{"formula": "La2Ni3Ge (lanthanum nickel germanide)", "sg": "P-6m2", "case": "(11-20) facet, film thickness 8.2 Å", "xc": "HSE06", "work function [eV]": 3.5}
{"formula": "InGaAlSb3 (indium gallium aluminum antimonide)", "sg": "Amm2", "case": "(010) facet, film thickness 8.7 Å", "xc": "TM", "work function [eV]": 4.4}
{"formula": "TiAuAl intermetallic", "sg": "P6_3/mmc", "case": "(11-20) facet, film thickness 4.4 Å", "xc": "GGA-PBEsol", "work function [eV]": 4.8}
{"formula": "MgFe4Rh5 intermetallic", "sg": "P4/mmm", "case": "(110) facet, film thickness 6.3 Å", "xc": "HSE06", "work function [eV]": 4.4}
{"formula": "Y3PdZn2 intermetallic", "sg": "P4/mmm", "case": "(110) facet, film thickness 5.0 Å", "xc": "optB88-vdW", "work function [eV]": 3.4}
{"formula": "(311)-oriented L12 AgPt3 surface", "sg": "Pm-3m", "case": "film thickness 5.9 Å", "xc": "SOGGA", "work function [eV]": 5.1}
{"formula": "Ta2Ru intermetallic", "sg": "P4/mmm", "case": "(110) facet, film thickness 6.7 Å", "xc": "BEEF-vdW", "work function [eV]": 4.7}
{"formula": "ZrTiAg", "sg": "P4/nmm", "case": "(110) surface, 9.8 Å film", "xc": "r²SCAN", "work function [eV]": 4.1}
{"formula": "Ba2Pt2Al intermetallic", "sg": "R-3m", "case": "(10-10) facet, film thickness 5.0 Å", "xc": "SCAN+rVV10", "remark": "doubtful: the cells may differ in a second way, such as a distortion that only some of them made, so their differences needn't come from the stated change", "work function [eV]": 2.7}
{"formula": "PdAu4In intermetallic", "case": "slab cut parallel to the (100) plane, around 9 Å in thickness, indices relative to the ordered structure's axes, outermost Au exchanged for Ni", "xc": "r²SCAN", "remark": "doubtful", "work function [eV]": 4.3}
{"formula": "(010)-oriented SnIn2PdPt2Y3 surface", "sg": "Amm2", "case": "film thickness 13.3 Å", "xc": "optB88-vdW", "work function [eV]": 3.3}
{"formula": "BaAuIn2Ge (barium gold indium germanide)", "sg": "I4mm", "case": "(100) facet, film thickness 7.0 Å", "xc": "r²SCAN", "work function [eV]": 3.7}
{"formula": "(001)-oriented magnesium tetraboride surface", "sg": "Pnma", "case": "film thickness 7.4 Å", "xc": "GGA-PBEsol", "work function [eV]": 3.9}
{"formula": "LaAuSn intermetallic", "sg": "F-43m", "case": "(110) facet, film thickness 7.3 Å", "xc": "r²SCAN", "work function [eV]": 3.7}
{"formula": "Ti2InN (titanium indium nitride)", "case": "slab cut parallel to the (11-20) plane, with a thickness of about 9 Å, orientation given in the ordered crystal's own axes", "xc": "GGA-PBEsol", "work function [eV]": 3.7}
{"formula": "ScTiGe4 (scandium titanium germanide)", "case": "slab cut parallel to the (010) plane, around 9 Å in thickness, indices relative to the ordered structure's axes, outermost Sc exchanged for Y", "xc": "r²SCAN", "remark": "doubtful", "work function [eV]": 4.1}
{"formula": "(110)-oriented Zr8N3O2 surface", "sg": "C2/m", "case": "film thickness 5.5 Å", "xc": "r²SCAN", "work function [eV]": 3.2}
{"formula": "HfFeGe (hafnium iron germanide)", "sg": "I4/mmm", "case": "(100) facet, film thickness 3.7 Å", "xc": "mBEEF", "remark": "doubtful", "work function [eV]": 4.4}
{"formula": "Sc2SbSe", "sg": "Pnma", "case": "(100) surface, 16.9 Å film", "xc": "r²SCAN", "work function [eV]": 4.2}
{"formula": "NbAu2 intermetallic", "sg": "I4/mmm", "case": "(001) facet, film thickness 6.0 Å", "xc": "r²SCAN", "work function [eV]": 4.4}
{"formula": "Sc2Co2Zn", "case": "(100) film, about 10 Å thick (on the ordered crystal's own axes)", "xc": "r²SCAN", "work function [eV]": 3.9}
{"formula": "Co4ZnGa3 intermetallic", "sg": "P4/mmm", "case": "(110) facet, film thickness 4.0 Å", "xc": "GGA-PBEsol", "work function [eV]": 4.6}
{"formula": "HfPdAgAl intermetallic", "sg": "F-43m", "case": "(110) facet, film thickness 6.8 Å", "xc": "r2SCAN+D3(BJ)-ATM+SOC", "work function [eV]": 4.3}
{"formula": "Co4Ni intermetallic", "sg": "Immm", "case": "(001) facet, film thickness 12.2 Å", "xc": "GGA-PBEsol", "work function [eV]": 4.5}